{"formula": "Mo2 Si6 W1(001) surface", "sg": "C222", "case": "13.2 Å slab", "xc": "r²SCAN", "average distance from each atom to its closest neighbor [angstrom]": 2.506, "slab thickness between the outermost nuclei [angstrom]": 11.06, "closest atom–atom distance [angstrom]": 2.432}
{"formula": "CdSb (cadmium antimonide)", "sg": "Pbca", "case": "(001) facet, 12.7 Å slab", "xc": "DFT-LDA", "average distance from each atom to its closest neighbor [angstrom]": 2.753, "slab thickness between the outermost nuclei [angstrom]": 10.62, "closest atom–atom distance [angstrom]": 2.723}
{"formula": "Cr1 N3 Ti2(001) surface", "sg": "Immm", "case": "13.2 Å slab", "xc": "GGA-PBEsol", "average distance from each atom to its closest neighbor [angstrom]": 2.029, "slab thickness between the outermost nuclei [angstrom]": 11.70, "closest atom–atom distance [angstrom]": 1.965}
{"formula": "Hf1 N2 Ti1(110) surface", "sg": "P4/mmm", "case": "8.7 Å slab", "xc": "DFT-LDA", "average distance from each atom to its closest neighbor [angstrom]": 2.074, "slab thickness between the outermost nuclei [angstrom]": 6.626, "closest atom–atom distance [angstrom]": 1.949}
{"formula": "Cd5 Se1 Te4(010) surface", "sg": "R3m", "case": "6.8 Å slab", "xc": "GGA-PBEsol", "average distance from each atom to its closest neighbor [angstrom]": 2.710, "slab thickness between the outermost nuclei [angstrom]": 4.998, "closest atom–atom distance [angstrom]": 2.572}
{"formula": "Al1 B2 P2 Sb1(11-20) surface", "sg": "P3m1", "case": "5.4 Å slab", "xc": "GGA-PBE", "average distance from each atom to its closest neighbor [angstrom]": 2.031, "slab thickness between the outermost nuclei [angstrom]": 4.429, "closest atom–atom distance [angstrom]": 1.756}
{"formula": "Pb1 Pd1 Ru1 Zn1(110) surface", "sg": "P4mm", "case": "6.8 Å slab", "xc": "GGA-PBEsol", "average distance from each atom to its closest neighbor [angstrom]": 2.618, "slab thickness between the outermost nuclei [angstrom]": 5.256, "closest atom–atom distance [angstrom]": 2.545}
{"formula": "As2 Cu1 Y1(100) surface", "sg": "P4/nmm", "case": "5.8 Å slab", "xc": "GGA-PBEsol", "average distance from each atom to its closest neighbor [angstrom]": 2.589, "slab thickness between the outermost nuclei [angstrom]": 4.414, "closest atom–atom distance [angstrom]": 2.351}
{"formula": "Ge1 P1 Te2 Ti1", "sg": "R3m", "case": "2D slab, thickness 1 layer", "xc": "PBE+D3(BJ)", "average distance from each atom to its closest neighbor [angstrom]": 2.653, "separation of the outermost nuclei along the surface normal [angstrom]": 6.855, "a [angstrom]": 3.588}
{"formula": "MnP-type PdGe", "sg": "Pnma", "case": "(010) surface, 7.1 Å film", "xc": "GGA-PBEsol", "average distance from each atom to its closest neighbor [angstrom]": 2.455, "slab thickness between the outermost nuclei [angstrom]": 5.257, "closest atom–atom distance [angstrom]": 2.433}
{"formula": "S1 Se1 Zn2(10-10) surface", "sg": "P63mc", "case": "3.4 Å slab", "xc": "GGA-PBE", "average distance from each atom to its closest neighbor [angstrom]": 2.298, "slab thickness between the outermost nuclei [angstrom]": 2.724, "closest atom–atom distance [angstrom]": 2.259}
{"formula": "WTe2 (tungsten ditelluride)", "sg": "Pmn21", "case": "2D slab, 2 monolayers", "xc": "PBE+D3(BJ)", "average distance from each atom to its closest neighbor [angstrom]": 2.748, "separation of the outermost nuclei along the surface normal [angstrom]": 11.06, "average interlayer distance d [angstrom]": 6.875}
{"formula": "orthorhombic dimolybdenum carbide(001) surface", "case": "7.8 Å slab", "xc": "GGA-PBEsol", "average distance from each atom to its closest neighbor [angstrom]": 2.060, "slab thickness between the outermost nuclei [angstrom]": 6.338, "closest atom–atom distance [angstrom]": 2.030}
{"formula": "N5 Sc1 V4(101) surface", "sg": "P4/mmm", "case": "11.3 Å slab", "xc": "GGA-PBE", "remark": "doubtful: the cells may differ in a second way, such as a distortion that only some of them made, so their differences needn't come from the stated change", "average distance from each atom to its closest neighbor [angstrom]": 1.863, "slab thickness between the outermost nuclei [angstrom]": 8.382, "closest atom–atom distance [angstrom]": 1.798}
{"formula": "TaAs2 (tantalum diarsenide)", "sg": "C2/m", "case": "(100) facet, 8.1 Å slab", "xc": "GGA-PBEsol", "average distance from each atom to its closest neighbor [angstrom]": 2.606, "slab thickness between the outermost nuclei [angstrom]": 6.616, "closest atom–atom distance [angstrom]": 2.551}
{"formula": "Hg1 S3 Zr1(11-20) surface", "sg": "R-3c", "case": "9.9 Å slab", "xc": "GGA-PBEsol", "average distance from each atom to its closest neighbor [angstrom]": 2.407, "slab thickness between the outermost nuclei [angstrom]": 9.013, "closest atom–atom distance [angstrom]": 2.361}
{"formula": "InGa5Te6", "sg": "Cm", "case": "sheet, 2 layers", "xc": "PBE+D3(BJ)", "average distance from each atom to its closest neighbor [angstrom]": 2.592, "separation of the outermost nuclei along the surface normal [angstrom]": 13.15, "average interlayer distance d [angstrom]": 7.448}
{"formula": "MoN (molybdenum mononitride)", "case": "(11-20)-oriented film, ~9 Å thick, outermost Mo replaced by Ti", "xc": "GGA-PBE", "average distance from each atom to its closest neighbor [angstrom]": 2.101, "separation of the outermost nuclei along the surface normal [angstrom]": 6.916, "distance from a substituent to the closest unsubstituted atom of the slab [angstrom]": 2.015}
{"formula": "alpha-molybdenum disilicide(001) surface", "case": "7.8 Å slab", "xc": "GGA-PBEsol", "average distance from each atom to its closest neighbor [angstrom]": 2.524, "slab thickness between the outermost nuclei [angstrom]": 6.270, "closest atom–atom distance [angstrom]": 2.508}
{"formula": "thortveitite-type Cd2As2O7", "sg": "C2/m", "case": "(110) surface, 11.1 Å film", "xc": "GGA-PBE", "average distance from each atom to its closest neighbor [angstrom]": 1.818, "slab thickness between the outermost nuclei [angstrom]": 10.14, "closest atom–atom distance [angstrom]": 1.705}
{"formula": "Fe1 La1 Si1(100) surface", "sg": "P4/nmm", "case": "12.1 Å slab", "xc": "GGA-PBEsol", "remark": "doubtful", "average distance from each atom to its closest neighbor [angstrom]": 2.458, "slab thickness between the outermost nuclei [angstrom]": 10.68, "closest atom–atom distance [angstrom]": 2.251}
{"formula": "PbO (lead(II) oxide)", "sg": "Pmn21", "case": "2D slab, 3 monolayers", "xc": "PBE+D3(BJ)", "average distance from each atom to its closest neighbor [angstrom]": 2.246, "separation of the outermost nuclei along the surface normal [angstrom]": 14.75, "average interlayer distance d [angstrom]": 5.991}
{"formula": "HfOS (hafnium oxysulfide)", "sg": "P213", "case": "(001) facet, 5.6 Å slab", "xc": "GGA-PBEsol", "average distance from each atom to its closest neighbor [angstrom]": 2.092, "slab thickness between the outermost nuclei [angstrom]": 4.268, "closest atom–atom distance [angstrom]": 1.899}
{"formula": "HfZrO4 (HZO)", "sg": "Cmmm", "case": "(100) facet, 6.8 Å slab", "xc": "GGA-PBEsol", "average distance from each atom to its closest neighbor [angstrom]": 1.989, "slab thickness between the outermost nuclei [angstrom]": 6.340, "closest atom–atom distance [angstrom]": 1.913}
{"formula": "beta-silver telluride(010) surface", "case": "4.4 Å slab", "xc": "GGA-PBEsol", "average distance from each atom to its closest neighbor [angstrom]": 2.705, "slab thickness between the outermost nuclei [angstrom]": 3.217, "closest atom–atom distance [angstrom]": 2.681}
{"formula": "CsCl-type AgY(110) surface", "case": "10.1 Å slab", "xc": "r²SCAN", "average distance from each atom to its closest neighbor [angstrom]": 3.011, "slab thickness between the outermost nuclei [angstrom]": 7.699, "closest atom–atom distance [angstrom]": 2.990}
{"formula": "Ge1 O4 Sn1(001) surface", "sg": "I41/a", "case": "10.7 Å slab", "xc": "r²SCAN", "average distance from each atom to its closest neighbor [angstrom]": 1.855, "slab thickness between the outermost nuclei [angstrom]": 10.02, "closest atom–atom distance [angstrom]": 1.784}
{"formula": "Al1 Mo1 W1(100) surface", "sg": "I4mm", "case": "8.1 Å slab", "xc": "r²SCAN", "average distance from each atom to its closest neighbor [angstrom]": 2.615, "slab thickness between the outermost nuclei [angstrom]": 6.560, "closest atom–atom distance [angstrom]": 2.529}
{"formula": "C1 N1 Ti2(11-20) surface", "sg": "R-3m", "case": "9.0 Å slab", "xc": "GGA-PBEsol", "average distance from each atom to its closest neighbor [angstrom]": 2.047, "slab thickness between the outermost nuclei [angstrom]": 7.577, "closest atom–atom distance [angstrom]": 1.986}
{"formula": "MgSc2V2Cd", "sg": "Cmmm", "case": "(100) surface, 5.7 Å film", "xc": "GGA-PBEsol", "average distance from each atom to its closest neighbor [angstrom]": 2.667, "slab thickness between the outermost nuclei [angstrom]": 4.103, "closest atom–atom distance [angstrom]": 2.353}
{"formula": "In1 S2 Se2 Ta1", "sg": "Pm", "case": "2D slab, 3 monolayers", "xc": "PBE+D3(BJ)", "average distance from each atom to its closest neighbor [angstrom]": 2.523, "separation of the outermost nuclei along the surface normal [angstrom]": 14.81, "average interlayer distance d [angstrom]": 5.857}
{"formula": "C3 Ta2 V1(001) surface", "sg": "Immm", "case": "13.7 Å slab", "xc": "DFT-LDA", "average distance from each atom to its closest neighbor [angstrom]": 2.112, "slab thickness between the outermost nuclei [angstrom]": 12.15, "closest atom–atom distance [angstrom]": 2.045}